Formula, Space group, Case, experimental value, Theory, Theoretical bandgap [eV]
Hf2TiNbTe2, P4mm, -, -, r2SCAN+rVV10, 0.00
Li₃PO₂F₄, "Ama2, No. 40", -, -, an optimally tuned hybrid, 11.46
Li3As, P63/mmc, -, -, r2SCANh, 1.45
Ba2PtAuBi6, Fm-3m, -, -, r2SCAN+rVV10, 0.00
Rb4MoO4(O2), P1, -, -, HSE06, 2.79
cesium hexafluorozirconate (Cs₂ZrF₆), "Fm3̄m, No. 225", -, -, GW (G0W0@r2SCAN), 11.44
TlLaS₂, "R3̄m, No. 166", -, -, HSE06, 2.61
SrSiO2Se, Cm, -, -, HSE06, 4.32
Na3GdCl6, R-3, -, -, r2SCAN+rVV10, 4.33
barium carbonate (BaCO₃), "P4̄2₁m, No. 113", -, -, HSE06, 5.40
mercuric chloride (HgCl₂), "Pnma, No. 62", -, band gap = 4.4 eV, HSE06, 4.17
LiBaSb, "P6₃/mmc, No. 194", -, -, HSEsol, 1.15
MnFeS₂, "Pccm, No. 49", -, -, PBEsol, 0.00
Lu2Hf6O15, P1, no spin, -, r2SCANh, 5.75
hafnium triselenide (HfSe₃), "P2₁/m, No. 11", -, "optical gap = 1.02 eV (ZrSe3 type, diffuse reflectance spectroscopy)", HSE06, 0.95
Ba₄S₃Cl₂, "R3̄m, No. 166", -, -, HSE06, 3.62
LiLaGe, "Pnma, No. 62", -, -, HSE06, 0.00
YNi₂, "P6/mmm, No. 191", -, -, PBE, 0.00
BeScSiO₄(OH), "P2₁/c, No. 14", -, -, DD-r2SCANH, 8.64
lithium tetrafluoroaurate (LiAuF₄), "C2/c, No. 15", -, -, G0W0 with spin-orbit coupling, 6.28
Gd₂Bi₄O₉, "P4₂/mcm, No. 132", -, -, r2SCAN, 0.79
lithium orthotellurate (Li₆TeO₆), "R3̄, No. 148", -, -, PBE, 2.85
Ni₂CoGa Heusler alloy, -, -, -, r2SCAN, 0.00
barium indium tantalate (Ba₂InTaO₆), "Fm3̄m, No. 225", start: r²SCAN, -, GW (G0W0@r2SCAN), 6.39